* intermetallic NdPdGa [Pnma]: DFT (r2SCAN) ħω_p,a 3.4 eV, b-axis plasma energy 3.6 eV, plasma energy along the c axis 2.8 eV